DFT results

We ran r²SCAN on VAlGe in P3212 and found that its mean Bader charge on vanadium atoms is 0.55 e, its mean Bader charge on aluminum atoms is 0.86 e and its mean Bader charge on germanium atoms is -1.41 e.

When BaCdSb2 in I4/mmm is calculated with r2SCAN+rVV10, the mean Bader charge on barium atoms is 1.28 e, the mean Bader charge on cadmium atoms is 0.27 e and the mean Bader charge on antimony atoms is -0.77 e.

When TbAu₃Al₇ in R3̄c, rhombohedral is calculated with r²SCAN, the mean Bader charge on terbium atoms is 1.60 e, the mean Bader charge on gold atoms is -3.68 e and the mean Bader charge on aluminum atoms is 1.35 e.

When NdCrAsO in P4/nmm is calculated with r²SCAN, the mean Bader charge on neodymium atoms is 2.06 e, the mean Bader charge on chromium atoms is 0.73 e, the mean Bader charge on arsenic atoms is -1.41 e and the mean Bader charge on oxygen atoms is -1.38 e.

We ran r²SCAN on YAuOSe in P2₁, monoclinic and found that its mean Bader charge on yttrium atoms is 2.15 e, its mean Bader charge on gold atoms is -0.09 e, its mean Bader charge on oxygen atoms is -1.44 e and its mean Bader charge on selenium atoms is -0.63 e.

We ran r²SCAN on Ag₆In₅Ga in Immm, orthorhombic and found that its mean Bader charge on silver atoms is -0.19 e, its mean Bader charge on indium atoms is 0.22 e and its mean Bader charge on gallium atoms is -0.01 e.

When HfTi₄Sn in P6/mmm, hexagonal is calculated with r²SCAN, the mean Bader charge on hafnium atoms is 0.26 e, the mean Bader charge on titanium atoms is 0.32 e and the mean Bader charge on tin atoms is -1.54 e.

When NiGa₄Al in I4/mcm, tetragonal is calculated with r²SCAN, the mean Bader charge on nickel atoms is -1.20 e, the mean Bader charge on gallium atoms is -0.07 e and the mean Bader charge on aluminum atoms is 1.48 e.

We ran r²SCAN on SrCu₂Ga in R3̄m, rhombohedral and found that its mean Bader charge on strontium atoms is 1.35 e, its mean Bader charge on copper atoms is -0.51 e and its mean Bader charge on gallium atoms is -0.33 e.

When C₇H₁₄F₃O₃STe₂ in P1̄, triclinic is calculated with r2SCAN+rVV10, the mean Bader charge on carbon atoms is 0.18 e, the mean Bader charge on hydrogen atoms is 0.03 e, the mean Bader charge on oxygen atoms is -1.40 e, the mean Bader charge on tellurium atoms is 0.52 e, the mean Bader charge on sulfur atoms is 3.50 e and the mean Bader charge on fluorine atoms is -0.68 e.

We ran r2SCAN+rVV10 on Ba₃Zn₂Sb₄ in C2/m, monoclinic and found that its mean Bader charge on barium atoms is 1.26 e, its mean Bader charge on zinc atoms is 0.18 e and its mean Bader charge on antimony atoms is -1.04 e.

When Zr₂Zn₂Ga in Cmmm, orthorhombic is calculated with r²SCAN, the mean Bader charge on zirconium atoms is 1.18 e, the mean Bader charge on zinc atoms is -0.73 e and the mean Bader charge on gallium atoms is -0.90 e.

We ran r2SCAN+U on Pu₇AsCl₁₂ in R3̄, rhombohedral and found that its mean Bader charge on plutonium atoms is 1.59 e, its mean Bader charge on arsenic atoms is -1.74 e and its mean Bader charge on chlorine atoms is -0.78 e.

We ran r²SCAN on IrPd₃Ga₄ in R3, rhombohedral and found that its mean Bader charge on iridium atoms is -0.99 e, its mean Bader charge on palladium atoms is -0.50 e and its mean Bader charge on gallium atoms is 0.62 e.

When KNaTeBr₆ in P312, trigonal is calculated with r2SCAN+rVV10, the mean Bader charge on potassium atoms is 0.86 e, the mean Bader charge on sodium atoms is 0.87 e, the mean Bader charge on tellurium atoms is 1.47 e and the mean Bader charge on bromine atoms is -0.53 e.

When Mg₂RhPt in P4/mmm, tetragonal is calculated with r²SCAN, the mean Bader charge on magnesium atoms is 1.61 e, the mean Bader charge on rhodium atoms is -1.41 e and the mean Bader charge on platinum atoms is -1.81 e.